Computed values

Task: estimate the Boltzmann equation in r2SCAN, with Zn's mass set to 112.4 result for Mg5ZnO6 [C2/m, no. 12] (temperature: 300, mass of: Zn, mass: 112.4).
Answer: four-phonon contribution to the total scattering rate of heat-carrying phonons at 300 K with one element's mass modified (BTE, r2SCAN) 10.3 %, phonon mean free path at 50% cumulative lattice thermal conductivity at 300 K (BTE, r2SCAN, one element's mass changed) 58.8 nm, BTE-calculated LTC along the a axis at 300 K using r2SCAN with one element assigned a different mass 15.48 W/m-K, b-axis lattice thermal conductivity at 300 K (BTE, r2SCAN) with the atomic mass of one element changed 15.03 W/m-K and r²SCAN Boltzmann transport lattice thermal conductivity κ_lat along c at 300 K with an artificial mass for one element 14.94 W/m-K

Task: estimate the Boltzmann equation in r2SCAN, with Ba's mass set to 40.1 result for BaCa2MgSi2O8 [P-3, no. 147] (temperature: 300, mass of: Ba, mass: 40.1).
Answer: four-phonon contribution to the total scattering rate of heat-carrying phonons at 300 K with one element's mass modified (BTE, r2SCAN) 14.1 %, phonon mean free path at 50% cumulative lattice thermal conductivity at 300 K (BTE, r2SCAN, one element's mass changed) 17.0 nm, BTE-calculated LTC along the a axis at 300 K using r2SCAN with one element assigned a different mass 4.09 W/m-K and b-axis lattice thermal conductivity at 300 K (BTE, r2SCAN) with the atomic mass of one element changed 4.09 W/m-K

Q: What does Boltzmann equation in r2SCAN+rVV10, with Se's mass set to 127.6 give for Mg3Se2S [Cc] (temperature: 300, mass of: Se, mass: 127.6)?
A: The four-phonon contribution to the total scattering rate of heat-carrying phonons at 300 K with one element's mass modified (BTE, r2SCAN) is 9.8 %, the phonon mean free path at 50% cumulative lattice thermal conductivity at 300 K (BTE, r2SCAN, one element's mass changed) is 131.4 nm, the BTE-calculated LTC along the a axis at 300 K using r2SCAN with one element assigned a different mass is 10.29 W/m-K, the b-axis lattice thermal conductivity at 300 K (BTE, r2SCAN) with the atomic mass of one element changed is 8.51 W/m-K and the r²SCAN Boltzmann transport lattice thermal conductivity κ_lat along c at 300 K with an artificial mass for one element is 9.99 W/m-K.